{"compound": "Pb2SSe", "space_group": "Pmm2", "method": "PBE", "a-axis length [Å]": 4.321, "unit-cell parameter b [Å]": 6.117, "c [Å]": 4.355, "mass density [g/cm3]": 7.580, "mean distance to the closest neighbouring atom [Å]": 2.979}
{"compound": "GeO16Si6Sn", "space_group": "C2", "system": "+1% isotropic strain within the (010) plane", "method": "PBEsol", "a-axis length [Å]": 16.02, "unit-cell parameter b [Å]": 7.126, "c [Å]": 7.229, "mass density [g/cm3]": 2.769, "mean distance to the closest neighbouring atom [Å]": 1.651, "minimum first-shell distance around O [Å]": 1.629}
{"compound": "AsIn2P2Sc", "space_group": "P-6m2", "system": "at 3 GPa", "method": "PBE+D3(BJ)", "a-axis length [Å]": 4.374, "c [Å]": 9.052, "mass density [g/cm3]": 4.556, "mean distance to the closest neighbouring atom [Å]": 2.525, "minimum first-shell distance around P [Å]": 2.525, "largest P–ligand distance in the first coordination shell [Å]": 2.755}
{"compound": "21R-silicon carbide", "space_group": "R3m", "system": "-0.75% strain applied along the [1-100] axis", "method": "PBEsol", "a-axis length [Å]": 3.065, "c [Å]": 52.93, "mass density [g/cm3]": 3.233, "mean distance to the closest neighbouring atom [Å]": 1.879, "minimum first-shell distance around C [Å]": 1.878, "largest C–ligand distance in the first coordination shell [Å]": 1.894, "experimental value": "unstrained SiC (21R, R3m): a = 3.08, c = 52.89 Å; unstrained SiC (4H, P63mc): density 3.2 g/cm³"}